## GaAlN2 [P3m1, #156], (11-20)-oriented surface, 7.9 Å thick layer
DFT (PBEsol) results
ionization potential: 5.76 eV

## BiSbSe3 [R3m, #160], nanosheet, layer number N = 1
DFT (r2SCAN) results
remark: doubtful
ionization potential: 5.81 eV

## AgNO2 [Imm2], sheet, 2 layers
PBE0@PBE results
ionization potential: 7.87 eV

## rock-salt PbSe [Fm-3m, #225], (001)-oriented surface, 6.1 Å thick layer
HSE06@PBE results
ionization potential: 4.60 eV

## InI [Cmcm, #63], (001)-oriented surface, 14.1 Å thick layer
SCAN results
ionization potential: 5.34 eV

## InGa4P5 [R3m, #160], (11-20)-oriented surface, 3.9 Å thick layer
DFT-LDA results
ionization potential: 5.58 eV

## SrZnPF [P4/nmm, #129], (100)-oriented surface, 6.1 Å thick layer
vdW-DF2 results
ionization potential: 3.69 eV

## SiO2 [I41/amd], (100) surface, 5.3 Å film
DFT (PBEsol) results
ionization potential: 6.85 eV
observed: SiO2 (amorphous): ionisation energy 9.4 eV